Mg3GaSn4 [Pmmm]
functional: GGA-PBEsol
formation energy per atom: -0.12 eV per atom

UFe4Si4 [No. 87]
functional: r2SCAN meta-GGA
remark: not the ground state; doubtful: it includes the strain energy of another functional's geometry
formation energy per atom: -0.16 eV per atom

rhombohedral KGdTe$_{2}$ [R$\bar{3}$m, no. 166]
functional: HSE06 hybrid DFT
remark: doubtful: it includes the strain energy of another functional's geometry
formation energy per atom: -1.59 eV per atom

GaGeS3 [P-31m]
functional: vdW-DF3-opt2
formation energy per atom: -0.50 eV per atom

cubic Ta$_{2}$CrMn [Fm$\bar{3}$m, no. 225]
functional: SevenNet-l3i5 (machine-learned potential)
formation energy per atom: -0.07 eV per atom

orthorhombic PbHg$_{3}$STe$_{3}$ [Pmm2, no. 25]
functional: WC
remark: doubtful: it includes the strain energy of another functional's geometry
formation energy per atom: -0.15 eV per atom

orthorhombic carbon bisulfide (CS$_{2}$) [Pnma, no. 62]
functional: r2SCAN+D3(BJ)
formation energy per atom: 0.19 eV per atom

monoclinic diindium selenide (In$_{2}$Se) [C2/m, no. 12]
functional: GGA-PBEsol
formation energy per atom: -0.25 eV per atom

Mg2GaVO6 [R3]
functional: WC
formation energy per atom: -2.50 eV per atom

monoclinic InGeS$_{3}$ [C2/m, no. 12]
functional: SOGGA
remark: doubtful: it includes the strain energy of another functional's geometry
formation energy per atom: -0.38 eV per atom

monoclinic Cr$_{3}$Au$_{7}$ [C2/m, no. 12]
functional: r2SCAN meta-GGA
remark: not the ground state
formation energy per atom: -0.04 eV per atom

MnCo3Ni2 [Amm2]
functional: PET-OMat-S (machine-learned potential)
formation energy per atom: 0.02 eV per atom